First-principles data

## Ag5Au4Zn2 [P-1], (10-3) surface
r²SCAN results
WF: 4.69 eV

## La4ThBi5 (310) [I4/m, #87]
r2SCAN+rVV10 results
WF: 3.45 eV

## Fe4CoAl5 (105) [P4/mmm, #123]
r²SCAN results
WF: 4.73 eV

## Sr3Ag4Ga4 (101) [Immm, #71]
r²SCAN results
WF: 2.57 eV